compound & space group & functional & direct absorption edge (α = 1 μm⁻¹) [eV] & theoretical optical absorption onset relative to E_g [eV] & direct absorption edge (α = 10 μm⁻¹) [eV] & absorption coefficient at 589 nm from direct transitions [per μm] & theoretical maximum power conversion efficiency of a 0.5 μm thick solar cell from direct absorption [%] \\
\hline
EuCOB & Cm, No. 8 & r2SCAN shifted to the HSE06 gap & 3.57 & 0.09 & 5.97 & 0.00 & 0.7 \\
Ag5BiF8 & I-4, No. 82 & r2SCAN shifted to the HSE06 gap & 3.70 & 0.30 & 4.20 & 0.00 & 0.5 \\